According to DFT-r2SCAN, P at the O position in monoclinic InGaZnO4 in P2/m, monoclinic (cation-ordered model, O sublattice site surrounded by 3 In + 1 Zn at 2.12 Å on average, spin moment 0 μB at charge +7 and 1 μB at charge +6, higher-energy local minimum at charge +7) (remark: it has rearranged away from the named sites; one charge is never the lowest (negative U); an unsure charge correction; one vibration describes it poorly; one charge would lose its carrier to a band; such barriers missed their lab check, and real ones can be far lower) has a height of the crossing point above the initial-state minimum in the configuration coordinate diagram, hole capture at q = +6 of 0.68 eV. At the HISS level, a Cu interstitial defect in alpha-quartz SiO2 (net spin moment: 0 μB for charge +1, 1 μB for charge 0) (remark: one charge is never the lowest (negative U); one vibration describes it poorly; from an extrapolated curve; such barriers missed their lab check, and real ones can be far lower) shows a classical e⁻ capture barrier (CCD curve crossing, q_initial = +1) of 0.01 eV and an Eb (Marcus), electron capture, q = +1 of 0.09 eV. According to DD-r²SCAN, As at the O position in monoclinic HfO2 (O site, CN = 3 (Hf), d_avg = 2.08 Å, M = 0 μB (q = +7), 1 μB (q = +6)) (remark: it has rearranged away from the named sites; one charge is never the lowest (negative U); an unsure charge correction; the carrier changes its orbital on the way; one vibration describes it poorly; from an extrapolated curve; such barriers missed their lab check, and real ones can be far lower) has a classical e⁻ capture barrier (CCD curve crossing, q_initial = +7) of 0.42 eV. According to DFT-HSE06, the B–vacancy complex (B_Ga–V_Ga) in alpha-GaN (net spin moment: 2 μB for charge -1, 1 μB for charge -2) (remark: from an extrapolated curve; such barriers missed their lab check, and real ones can be far lower) has a classical e⁻ capture barrier (CCD curve crossing, q_initial = -1) of 0.25 eV and a height of the crossing point above the initial-state minimum in the configuration coordinate diagram, hole capture at q = -2 of 1.18 eV. According to DD-r²SCAN, interstitial N in 4H-SiC in P63mc (net spin 0 μB at charge +1 and 1 μB at charge 0) (remark: from an extrapolated curve; such barriers missed their lab check, and real ones can be far lower) has a classical e⁻ capture barrier (CCD curve crossing, q_initial = +1) of 2.19 eV. According to DFT-r2SCAN, Te at the O position in β-Ga2O3 (3-fold Ga-coordinated O site, mean distance 1.91 Å, total magnetic moment 0 μB for q = +6 and 1 μB for q = +5, metastable configuration for q = +6) (remark: it has rearranged away from the named sites; the same atoms are lower as another defect; one charge is never the lowest (negative U); an unsure charge correction; the carrier changes its orbital on the way; the host also self-traps holes; such barriers missed their lab check, and real ones can be far lower) has a height of the crossing point above the initial-state minimum in the configuration coordinate diagram, hole capture at q = +5 of 0.23 eV and a Marcus activation energy for hole capture by the defect in charge state +5 of 0.17 eV. According to HISS, the C–Zn complex (C_Si–Zn_Si) in Si-I (net spin moment: 1 μB for charge -1, 0 μB for charge -2) (remark: such barriers missed their lab check, and real ones can be far lower) has a classical e⁻ capture barrier (CCD curve crossing, q_initial = -1) of 0.10 eV, an Eb (Marcus), electron capture, q = -1 of 0.14 eV and a Marcus activation energy for hole capture by the defect in charge state -2 of 0.48 eV. At the HISS level, Se at the N position in beta-Si3N4 (3-fold Si-coordinated N site, mean distance 1.73 Å, total magnetic moment 1 μB for q = +2 and 0 μB for q = +1, metastable configuration for q = +1) (remark: such barriers missed their lab check, and real ones can be far lower) shows a height of the crossing point above the initial-state minimum in the configuration coordinate diagram, hole capture at q = +1 of 0.01 eV and a Marcus activation energy for hole capture by the defect in charge state +1 of 0.01 eV. According to HISS, P at the O position in periclase (MgO) (net spin moment: 1 μB for charge +2, 2 μB for charge +1) (remark: one charge is never the lowest (negative U); a lower electronic state was found; one vibration describes it poorly; such barriers missed their lab check, and real ones can be far lower) has a classical e⁻ capture barrier (CCD curve crossing, q_initial = +2) of 1.02 eV, an Eb (Marcus), electron capture, q = +2 of 0.60 eV, a height of the crossing point above the initial-state minimum in the configuration coordinate diagram, hole capture at q = +1 of 0.04 eV and a Marcus activation energy for hole capture by the defect in charge state +1 of 0.02 eV. According to DFT-r2SCAN, interstitial F in monoclinic ZrO2 in P21/c (net spin 1 μB at charge 0 and 0 μB at charge -1, in a metastable form at charge 0) (remark: such barriers missed their lab check, and real ones can be far lower) has a classical e⁻ capture barrier (CCD curve crossing, q_initial = 0) of 0.68 eV. According to DFT-HSE06, a H interstitial defect in wurtzite AlN (total magnetization (μB): 0 for q = +1, 1 for q = 0, metastable minimum for q = 0) (remark: one charge is never the lowest (negative U); from an extrapolated curve; such barriers missed their lab check, and real ones can be far lower) has a classical e⁻ capture barrier (CCD curve crossing, q_initial = +1) of 0.15 eV, an Eb (Marcus), electron capture, q = +1 of 0.16 eV and a Marcus activation energy for hole capture by the defect in charge state 0 of 1.95 eV. According to DD-r²SCAN, a monovacancy in diamond-cubic Ge in Fd-3m, cubic (net spin moment: 2 μB for charge -2, 1 μB for charge -3) (remark: the spin is unsure; from an extrapolated curve; such barriers missed their lab check, and real ones can be far lower) has a classical e⁻ capture barrier (CCD curve crossing, q_initial = -2) of 0.01 eV. According to DD-r²SCAN, the O self-interstitial in corundum (Al2O3) (net spin moment: 1 μB for charge -1, 0 μB for charge -2) (remark: one charge is never the lowest (negative U); from an extrapolated curve; such barriers missed their lab check, and real ones can be far lower) has a height of the crossing point above the initial-state minimum in the configuration coordinate diagram, hole capture at q = -2 of 0.50 eV. According to DFT-r2SCAN, a Si monovacancy in sinoite (Si2N2O) (net spin moment: 1 μB for charge +1, 0 μB for charge 0) (remark: from an extrapolated curve; such barriers missed their lab check, and real ones can be far lower) has a height of the crossing point above the initial-state minimum in the configuration coordinate diagram, hole capture at q = 0 of 0.01 eV and a Marcus activation energy for hole capture by the defect in charge state 0 of 0.02 eV. According to DFT-r2SCAN, Mn at the Zn position in wurtzite ZnO (net spin moment: 3 μB for charge +2, 4 μB for charge +1) (remark: one charge would lose its carrier to a band; such barriers missed their lab check, and real ones can be far lower) has a height of the crossing point above the initial-state minimum in the configuration coordinate diagram, hole capture at q = +1 of 0.30 eV.